Computed values

compound; case; method; remark; in-plane IR intensity per cell (x + y) [km/mol]
(101) surface of α-cristobalite SiO2 with 4.9 Q³ silanols/nm²; "band of the bend of CH bonded to two C and Hf (the 5th highest in wavenumber of 6 such; 2 modes per cell) at the reacting site before the step O-Hf(C5H5)(NMe2)(OH)* + H2O → O-Hf(C5H5)(OH)2* + HNMe2 (earlier: HfCp(NMe2)3 binds at O-H and loses NMe2 as HNMe2, then H2O replaces the grafted group's NMe2 with OH, releasing HNMe2), 1.6 nm² cell"; GGA-PBEsol; "not checked against measurements; rough, from few k-points"; 1.7